- bare TiN(100) against amorphous SiO2 terminated by 4.1 OH per nm², initial uptake of dimethylbis(methylcyclopentadienyl)hafnium with no inhibitor, p_precursor = 10 Pa: transition-state theory on rev-vdW-DF2//r2SCAN+rVV10 (no better than guessing on published processes) (remark: this method missed its lab check on sticking probabilities; first steps on ideal surfaces, not a film's selectivity; one patch of a glass that a learned potential made; the limits are for a further step that takes 1 s or no time; the slab has a lower form; this approach missed its lab check on selectivity; uptake on TiN(100) may be too high) lower limit of log10 of the uptake rate on TiN(100) over that on SiO2 at 150 °C -10.1, lower limit of log10 of the uptake rate on TiN(100) over that on SiO2 at 250 °C -8.1, lower limit of log10 of the uptake rate on TiN(100) over that on SiO2 at 350 °C -6.7, upper limit of log10 of the uptake rate on TiN(100) over that on SiO2 at 150 °C -6.9, upper limit of log10 of the uptake rate on TiN(100) over that on SiO2 at 250 °C -5.5, upper limit of log10 of the uptake rate on TiN(100) over that on SiO2 at 350 °C -4.5